Calculated properties

monoclinic SnFBr in C2/m, no. 12, external pressure of 2 GPa by LDA => calculated minimum direct band gap 1.773 eV
RhBr3 in C2/m, at 1 GPa by HSEsol => calculated minimum direct band gap 2.609 eV
alpha-Zn2V2O7 in C2/c, -0.5% uniaxial strain along [001] by r²SCAN+rVV10 => calculated minimum direct band gap 2.849 eV
GaAl3N2As2 in Cm by HSE06 (remark: doubtful) => calculated minimum direct band gap 0.631 eV
rhombohedral Ca2BiI in R-3m, no. 166 by HISS+SOC => calculated minimum direct band gap 1.291 eV
monoclinic InGaAlN3 in Cm, no. 8 by HSE06 => calculated minimum direct band gap 2.433 eV
monoclinic Rb2LaScS4 in P2/m, no. 10 by DD-RSH-CAM+SOC => calculated minimum direct band gap 3.681 eV
tetragonal CsMgAgTe2 in I-4m2, no. 119 by LC-ωPBE => calculated minimum direct band gap 7.054 eV